First-principles data

* (11-20)-oriented BaMgPdAl surface (No. 160), slab thickness = 4.5 Å: MACE-MPA-0 (machine-learned potential) surface energy 0.67 J/m2